Compound  System  Method  Remark  Result
Σ13 (431)[-111] symmetric tilt grain boundary in CsCl-type NiAl  -  DFT (r2SCAN)  not checked against measurements  grain boundary energy per unit area 1.214 J m-2; excess volume per unit area 0.24 Å
monoclinic HfO2  V_{O} center, O site, CN = 4 (Hf), d_avg = 2.20 Å, M = 0 μB (q = 0), 1 μB (q = -1)  DFT (r2SCAN)  this method missed its lab check  E(0/-) - E_VBM 4.47 eV; E_CBM - E(0/-) 0.12 eV